Simulation summary

crystal & symmetry & case & method & remark & result \\
\hline
LaPdP & P63/mmc & r2SCAN structure & r2SCAN with spin–orbit coupling & - & ρλ along the a axis at constant λ 53.2 ×10⁻¹⁶ Ω m²; product of bulk resistivity and electron mean free path for current along c, with constant mean free path 156 ×10⁻¹⁶ Ω m²; ρ×λ figure of merit (constant mean free path, from the isotropic average of the conductivity tensor) 68.2 ×10⁻¹⁶ Ω m² \\
amorphous In-Zn oxide (In:Zn = 1:1) & - & In atom (neighbours O at 2.06, 2.09, 2.09, 2.15 and 2.20 Å; nearest metal Zn at 3.01 Å; 4.21 Å from the defect) at interstitial H (charge 0; as H on metal; nearest metals Zn at 1.7 Å, In at 2.2 Å, Zn at 2.3 Å, In at 2.6 Å and Zn at 2.9 Å) & r2SCAN & a learned potential made the glass; the structure isn't a minimum in HSE06; this form is never the stable one in HSE06 & s-orbital spin population in the atom's PAW sphere -0.001 electrons; α minus β p-electron population in the atom's PAW sphere 0.000 electrons; d-projected spin population within the atomic PAW sphere 0.002 electrons \\
an isolated pair of neutral Fe and I atoms & - & lowest electronic state found, spin-unrestricted & scalar-relativistic r2SCAN & - & N↑ − N↓ at 0.7 Å separation 1; N↑ − N↓ at 0.8 Å separation 1; N↑ − N↓ at 0.9 Å separation 1; N↑ − N↓ at 1 Å separation 1; N↑ − N↓ at 1.1 Å separation 1; N↑ − N↓ at 1.2 Å separation 3 \\
gas-phase reaction MgCp2 + H2O → MgCp(OH) + CpH & - & - & PBE0-D3(BJ) & not checked against measurements & reaction enthalpy at 298 K 46.4 kJ/mol; reaction entropy at 298 K and 1 bar 54 J/(mol K) \\
perovskite-type SrHfO$_{3}$ co-doped on the Hf sublattice with 1 Ga and 1 Nb per 8 formula units & - & lowest-energy configuration found, zero stress, space group P-1, pseudocubic axes with a ≤ b ≤ c & LDA & the same calculation in r2SCAN+rVV10 missed its lab check & ω$_{soft}$ (E ∥ a) 184 cm-1; soft-mode frequency ω$_{s}$ in the b direction 184 cm-1; soft TO mode frequency for E ∥ c 82 cm-1; soft-mode dielectric strength normalised to the sum over all polar phonons (E ∥ a) 0.10; proportion of the ionic dielectric response along b arising from the soft phonon 0.15; soft-mode fraction of the ionic dielectric constant along c 0.10 \\
SiF$_{4}$* -> SiF$_{3}$* + F* on IrSi(011) with Si termination, in the b < a < c setting & - & - & rev-vdW-DF2 & this method missed its lab check & forward activation barrier from the adsorbed reactant 0.59 eV; E$_{TS}$ − E(gas-phase reactant) 0.35 eV \\
HF-induced splitting of Si(CH$_{3}$)(OH)$_{2}$-NHSiH$_{3}$ (SiCN model cluster) at its Si–N bond with H$_{3}$O⁺ as co-reactant under aqueous conditions & - & with 3 extra water molecules treated explicitly, 1 mol L⁻¹ preassembled etchant, via an associative pathway & PBE0-D3(BJ)/SMD//B3LYP-D4 & this method missed its lab check & ΔG(separated reactants → reactant complex) at 25 °C 2.4 kJ/mol; relative Gibbs free energy of TS1 (Si-F bond forming and 2 H transfers, 25 °C, separated reactants set to zero) 25.5 kJ/mol; ΔG of the first intermediate (adduct) vs. separated reactants at 25 °C -6.1 kJ/mol; relative free energy at 25 °C of the adduct formed as the second intermediate, with the sum of the isolated reactants set to zero 0.2 kJ/mol; relative Gibbs energy of the post-reaction complex (25 °C, separated reactants as zero) -68.1 kJ/mol \\
α-cristobalite SiO$_{2}$ (101) with silanol number α$_{OH}$ = 4.9 nm⁻² (single silanols) & - & O atom (in a molecule with no bond to the surface; bonded to C and Hf; accepting an H bond from O) of intact adsorbed Hf(MeCp)2Me(OMe), adsorbed at a surface density of 0.61 × 10¹⁴ per cm² & r2SCAN on r2SCAN+rVV10 geometries & - & ground-state Bader charge of O -1.21 e; Q$_{Bader}$ of O (final state, incl. core-hole charge) -0.71 e; Bader electron gain ΔN of the adsorbate in response to core ionization (overestimates the transferred charge) 0.08 \\
an adatom of W on free-standing monolayer WS2 (2H) under 2% biaxial tension & - & - & HSE06 & the same atoms are lower as another defect; not checked against measurements & binding energy of the free neutral atom to the sheet (positive if bound) 1.59 eV \\
F/Si(100)-(2×1) (1 ML, one F per dimer atom) & - & Al atom (in C2H6Al; bonded to 2 C, and to 2 F of the surface) of reacted AlMe3 (split into C2H6AlF (with F from the slab, on F) and CH3 (on Si)), adsorbed at a surface density of 0.85 × 10¹⁴ per cm² & PBEsol ΔSCF on r2SCAN+rVV10 geometries & not checked against measurements; other products may be lower & XPS chemical shift of Al 2p3/2 with respect to Al bound to 3 C in gaseous trimethylaluminium 0.21 eV \\
amorphous indium gallium zinc oxide with an atomic ratio of In:Ga:Zn = 3:1:2 & - & O atom (bonded to 3 In and 1 Zn; 3.78 Å from the defect) at an O vacancy (charge 0; the missing O was bonded to 4 In; nearest metals In at 1.7 Å, In at 2.1 Å, In at 2.2 Å, In at 2.4 Å and Ga at 3.4 Å) & HSE06 on r2SCAN geometries & such values missed their lab check; a learned potential made the glass; includes a lasting rearrangement of the glass & ¹⁷O quadrupolar coupling constant C_Q -2.44 MHz \\
Cl on a Sc site at the Σ3 (112)[1-10] symmetric tilt grain boundary of L1_2-ordered Al$_{3}$Sc & - & replacing scandium 1.8 Å from the grain-boundary plane, one solute atom for every 1.64 nm² & r2SCAN & not checked against measurements; the solute relaxes over 1 Å off that site & E$_{seg}$ relative to a substitutional site in bulk Al$_{3}$Sc (negative if bound) -0.54 eV \\
a rearranged form of fluorinated rutile TiO2(110), with terminal F and bridging F, after replacing 0.9 O per nm² by 2 F each & - & 1.15 nm² cell & HSE06//r2SCAN+rVV10 & sensitive to the slab's thickness & HOMO level of the slab's upper half relative to vacuum -10.25 eV; LUMO energy of the top half of the slab with respect to the vacuum level -6.01 eV \\
hydrolytic Zr–N bond cleavage with H$_{3}$O⁺ in acidic aqueous solution (oxidised zirconium nitride surface modelled as a ZrF$_{3}$-NHZr(OH)$_{3}$ cluster) & - & with 3 extra water molecules treated explicitly, 1 mol L⁻¹ etchant, via hydrolysis & LC-ωPBE-D3(BJ)/SMD//B3LYP-D4 & this method missed its lab check; the metal has fewer neighbors than in many solids, so may react far more easily than its film; the metal may hold too few waters; ωB97M-V's barriers on metals are below measured ones; forms with a further bridge, which can be much lower, were left out & Gibbs energy of activation at 25 °C taken as the largest increase from the reactants or any preceding minimum 60.7 kJ/mol; log10 k (Eyring, per bond, k in s⁻¹, 25 °C, 1 M etchant) 2.2 \\
reaction Ru(Me-amd)* + H* → Ru* + HMe-amd* on Ru(10-15) & - & HMe-amd: N,N'-dimethylacetamidine, Me-amd: N,N'-dimethylacetamidinate & optB88-vdW//rev-vdW-DF2 & the same calculation in rev-vdW-DF2 missed its lab check; the saddle is only one stage's, and another may be higher; DFT didn't follow the whole path & activation barrier with respect to the separately adsorbed reactants 1.70 eV \\
surface reaction Mo(NH$_{3}$)(OH)(ads) → Mo(NH$_{3}$)(ads) + OH(ads) on Mo/N-terminated β-Mo$_{2}$N(001) & - & - & RPBE//rev-vdW-DF2 & this method puts whole depositions too far uphill & surface reaction energy ΔE, each adsorbate in its own cell 0.51 eV \\